crystal	space group	system	functional	result	measured
NbAl3O7	Cmcm	-	HSE06	theoretical smallest direct gap 2.656 eV; shear modulus (Hill average) 58.79 GPa; Young's modulus (Hill average) 148.9 GPa; Poisson's ratio (Hill average) 0.267; longitudinal speed of sound in a polycrystal 7.291 km/s; transverse speed of sound in a polycrystal 4.112 km/s	-
6H-SiC	P63mc	+0.5% biaxial strain in the (10-10) plane	r2SCAN	static dielectric constant 10.0	unstrained SiC (6H, P63mc): static permittivity 9.7
GaMg3La4	R-3m	at 3 GPa	BEEF-vdW	density of states within about 0.2 eV of the Fermi level 1.026 states/eV per atom	-
In2GaZnAu4Ba2	C222	-	HISS	volume 24.9 Å³ per atom	-